Computed values

1. CsPbBrCl2 in Pmn21: MS2 (remark: doubtful: it includes the strain energy of another functional's geometry) mixing energy relative to CsPbBr3 and CsPbCl3 in the Pnma structure 2.214 meV atom⁻¹